First-principles data

CuPt-ordered AlGaAs2 (space group R3m), (11-20) surface, 6.0 Å film by RPBE+D3 -> ionization potential 4.99 eV
β-gallium(II) sulfide, two-dimensional crystal, 3 layers by PBE+D3 (remark: doubtful) -> mean electron effective mass 0.20 electron masses
SnGeSe2 (space group Pmc2_1, #26) by rev-vdW-DF2 -> volume 25.3 Å³ per atom
WAs (space group P6_3mc, #186), (10-10) surface plane, 7.9 Å film by DFT-LDA (remark: doubtful: it includes the strain energy of another functional's geometry) -> surface energy 0.02 J/m²
trirutile magnesium tantalate, (100) surface plane, 4.8 Å film by GGA-PBE -> electron affinity 4.73 eV
cubic perovskite CsCdF3 (space group Pm-3m), neutral Cd vacancy, 40-atom cell by GGA-PBE (remark: doubtful: the moment doesn't fit the electron count, so bands are partly filled on this k-mesh) -> net spin moment of the cell 0.750 μB, largest spin moment on one atom 0.036 μB
CdHgSTe (space group P3m1, #156), (11-20) surface plane, 6.7 Å film by r²SCAN+D4 (remark: doubtful: it includes the strain energy of another functional's geometry) -> surface energy 0.25 J/m²
YSc2InN4 (space group I-4m2, #119), Y_In^0 center, 32-atom cell by GGA-PBEsol -> mean outward shift of the defect site's first shell of neighbours -0.007 Å, largest shift of a host atom 0.030 Å
FeIrAl2 (space group Fm-3m, #225) by GGA-PBEsol (remark: doubtful) -> density of states within about 0.4 eV of the Fermi level 0.613 states/eV per atom, spin polarisation near the Fermi level -20.50 %
CoNiCu (space group Imm2, #44) by optB88-vdW -> net magnetic moment 0.73 μB per atom
Sn3Ge2Si (space group P3m1), Bi substituting for Sn (next to 3 Ge and 1 Sn), 1 in 12 by PET-MAD-S 1.6 (machine-learned potential) -> substitution energy 0.62 eV
LiNaAg2O2 (space group C2/c, #15) by GGA-PBE -> transverse speed of sound in a polycrystal 1.808 km/s, elastic Debye temperature 246.8 K
α-lithium aluminum oxide (space group R-3m, #166), Pb_Al center, under +1% of biaxial strain in the (0001) plane ({111} on the underlying cubic axes), 1 in 13 by LAK -> net spin moment of the cell 1 μB, largest spin moment on one atom 0.289 μB
FeAlF5 (space group Immm, #71), (100) surface plane, 3.6 Å film by SevenNet-0 (machine-learned potential) -> surface energy 0.39 J/m²
Ni2AlSb (space group Pmm2, #25) by GGA-PBE -> volume 15.0 Å³ per atom
MnCoF4, (100) slab, about 10 Å thick ({110} on the underlying tetragonal axes), with Br for the outermost F by HSE03 -> largest spin moment on one atom 4.260 μB